- Ti3Ir2NiSi3 in P-62m: PBEsol c$_{33}$ 287.9 GPa, c$_{44}$ 92.54 GPa, highest phonon frequency at q = 0 for the cell used in the calculation 387.8 cm-1, Poisson's ratio (Voigt–Reuss–Hill average) 0.336, longitudinal wave velocity of the polycrystalline aggregate 5.905 km/s, polycrystalline shear wave velocity 2.934 km/s
- Ba2SrHf2O7 in I4/mmm: r2SCAN unit-cell edge length a 4.145 angstrom, unit-cell edge length c 21.69 angstrom